DFT-HSE06 predicts that a neutral vacancy on the Sc sublattice (V_Sc) in Sc3Pd2Al3Si (P31m) (54-site supercell) has a density of states within about 0.4 eV of the Fermi level of 0.313 states/eV per atom.